{"formula": "HfPd₂NiGe₂", "sg": "P4̄m2", "xc": "r2SCAN meta-GGA", "average volume per atom [A^3/atom]": 16.1}
{"formula": "CaMoN₂", "sg": "Pmmn", "xc": "DFT (PBEsol)", "softest optical mode frequency at q = 0 (negative if unstable) [cm⁻¹]": 107.6}
{"formula": "FePdPt₂Ni₄", "sg": "P4̄m2", "case": "at a pressure of 12 GPa", "xc": "mBEEF", "average DOS within approximately ±0.4 eV of the Fermi level [states/eV per atom]": 0.767, "spin polarisation near the Fermi level [%]": -57.29, "largest atomic spin magnetic moment [μB]": 3.177}
{"formula": "V₄Re₃", "sg": "I4/mmm", "xc": "PET-OMAD-S (machine-learned potential)", "bulk modulus K [GPa]": 256}
{"formula": "PbSiP₂", "sg": "P3m1", "case": "lattice fixed to that of PbSiAs₂", "xc": "DFT-LDA", "average DOS within approximately ±0.2 eV of the Fermi level [states/eV per atom]": 0.593, "mean carrier speed at the Fermi energy [10⁵ m/s]": 4.545}
{"formula": "Ag₁₂Al₅Zn", "sg": "P6̄2m", "xc": "GAM", "average volume per atom [A^3/atom]": 17.3}
{"formula": "Mn₄Rh₄Ir₃RuSi₄", "sg": "P4̄3m", "xc": "MACE-MPA-0 (machine-learned potential)", "average volume per atom [A^3/atom]": 13.4}
{"formula": "In₃Ga₄N₃As₄", "sg": "R3m", "xc": "PET-OMat-S (machine-learned potential)", "softest optical mode frequency at q = 0 (negative if unstable) [cm⁻¹]": 14.39}